formula & space group & case & method & remark & result \\
\hline
monoclinic HfO₂ & P2₁/c & Auᵢ center, lowest-energy configuration for each charge state & HSE06 & not checked against measurements & relaxation volume (charge +3, Fermi level at the valence band top) 14.5 Å³; relaxation volume (charge +3, Fermi level at the conduction band bottom) 14.7 Å³; slope of the formation energy with tensile biaxial strain in the (001) plane (charge +3, Fermi level at the valence band top) -250 meV/%; slope of the formation energy with tensile strain under uniaxial stress along [100] (charge +3, Fermi level at the valence band top) -70 meV/% \\
RhSi & Pnma & bound B–vacancy pair, with the vacancy on the Rh site,, B coordination: 3 Si + 2 Rh & r2SCAN & rough, from a coarse k-mesh & relaxation volume 1.2 Å³ \\
α-quartz GeO₂ & - & V_{Ge}-Hᵢ, lowest-energy configuration for each charge state & HSE06 & not checked against measurements & relaxation volume (charge 0) -11.2 Å³ \\
C54 TiSi₂ & Fddd & Hᵢ center, at the global minimum of its migration energy profile & PBEsol & a rival form or path lies close; not checked against measurements & relaxation volume 2.2 Å³ \\